1. MnFe₂Ti₃(PO₄)₆ (space group P1, No. 1): r2SCAN+U average Bader charge of Mn 1.63 e, average Bader charge of Fe 1.59 e, average Bader charge of Ti 2.48 e, average Bader charge of P 3.90 e, average Bader charge of O -1.49 e
2. Cs₈Sb₂Po (space group Immm, No. 71): r2SCAN+rVV10 average Bader charge of Cs 0.65 e, average Bader charge of Sb -1.89 e, average Bader charge of Po -1.44 e
3. Sm2BiO2 (space group I4/mmm): DFT-r2SCAN average Bader charge of Sm 2.01 e, average Bader charge of Bi -1.23 e, average Bader charge of O -1.40 e
4. Cr₂RhPt (space group Pmm2, No. 25): DFT-r2SCAN average Bader charge of Cr 0.89 e, average Bader charge of Rh -0.72 e, average Bader charge of Pt -1.06 e